First-principles data

- Nb<sub>3</sub>Ni<sub>2</sub> (No. 194), on the lattice of Nb3Pt2: HISS average DOS within approximately ±0.2 eV of the Fermi level 0.809 states/eV per atom
- chromium gallium carbide MAX phase (No. 194), +3% uniaxial strain along [0001]: vdW-DF-cx average DOS within approximately ±0.2 eV of the Fermi level 0.832 states/eV per atom
- Mo<sub>5</sub>Ru<sub>3</sub>Ni<sub>2</sub> (No. 8): DFT (LDA) average DOS within approximately ±0.2 eV of the Fermi level 0.962 states/eV per atom
- zinc germanium arsenide (No. 160): DFT-PBEsol average DOS within approximately ±0.2 eV of the Fermi level 0.163 states/eV per atom, ⟨v<sub>F</sub>⟩ 4.532 10⁵ m/s
- Hf<sub>3</sub>Se<sub>2</sub>Te<sub>4</sub> (No. 164): DFT (LDA) average DOS within approximately ±0.2 eV of the Fermi level 0.290 states/eV per atom
- Cu<sub>3</sub>CS<sub>4</sub> (No. 121), +1% uniaxial strain along [001], other dimensions held: HISS (remark: doubtful: the average over energy may be far from the value at the Fermi level itself, and can even change the other way) average DOS within approximately ±0.2 eV of the Fermi level 0.548 states/eV per atom
- PdPtNi<sub>4</sub>B<sub>2</sub> (No. 38), +1.6% biaxial strain in the (001) plane, other dimensions held: DFT-r2SCAN average DOS within approximately ±0.2 eV of the Fermi level 0.640 states/eV per atom, energy relative to the unstrained structure 8.215 meV per atom, avg. in-plane stress (+ = tension) 7.605 GPa
- Zr<sub>2</sub>NbSb (No. 123): DFT-r2SCAN average DOS within approximately ±0.2 eV of the Fermi level 0.558 states/eV per atom, ⟨v<sub>F</sub>⟩ 4.254 10⁵ m/s
- Fe2PtCo3Ir2 (Pmmm): DFT (LDA) average DOS within approximately ±0.2 eV of the Fermi level 1.419 states/eV per atom, spin polarization ratio near the Fermi energy 9.16 %, highest spin moment of any atom 2.218 Bohr magnetons
- Zr<sub>3</sub>Ru<sub>2</sub>Pt (No. 123), +1% biaxial strain in the (001) plane: LAK average DOS within approximately ±0.2 eV of the Fermi level 0.631 states/eV per atom
- Hf5Fe (C2/m): DFT-r2SCAN average DOS within approximately ±0.2 eV of the Fermi level 0.965 states/eV per atom
- Pd<sub>4</sub>Sn<sub>2</sub>BiSb (No. 22): DFT-HSE06 average DOS within approximately ±0.2 eV of the Fermi level 0.381 states/eV per atom
- Lu3InC (Pm-3m): SCAN average DOS within approximately ±0.2 eV of the Fermi level 0.106 states/eV per atom
- ZrTaGa<sub>4</sub> (No. 191): WC average DOS within approximately ±0.2 eV of the Fermi level 0.820 states/eV per atom
- WIrNi<sub>2</sub> (No. 139), on the lattice of WCoNi2: DFT (LDA) average DOS within approximately ±0.2 eV of the Fermi level 0.649 states/eV per atom, ⟨v<sub>F</sub>⟩ 4.018 10⁵ m/s, highest spin moment of any atom 0.000 Bohr magnetons
- PtCoO<sub>2</sub> (No. 166), +3% uniaxial strain along [0001]: DFT (LDA) average DOS within approximately ±0.2 eV of the Fermi level 0.234 states/eV per atom, ⟨v<sub>F</sub>⟩ 5.120 10⁵ m/s, energy relative to the unstrained structure 15.85 meV per atom, σ (uniaxial, tension positive) 16.30 GPa